DFT results

1. SnRhY₄ (C2/c, monoclinic): DFT (r2SCAN) spin polarization at the Fermi level -15 %
2. CeTl₃Sb₂S₆ (C2/m, monoclinic): r2SCAN+rVV10 spin polarization at the Fermi level 100 %
3. AuAg₄Ba₁₀ (R-3m, rhombohedral): DFT (r2SCAN) spin polarization at the Fermi level 12 %